Computed values

[r2SCAN+rVV10] monoclinic La5Te5S in C2/m, No. 12: heat of formation = -1.92 eV/atom
[r2SCAN+rVV10] orthorhombic Rb3Al2Bi3 in Cmcm, No. 63: heat of formation = -0.39 eV/atom
[r²SCAN] monoclinic CaYAl3O7 in P21, No. 4: heat of formation = -3.43 eV/atom
[r²SCAN] tetragonal HfZr2Ni4Bi2Sb2 in I-42m, No. 121: heat of formation = -0.55 eV/atom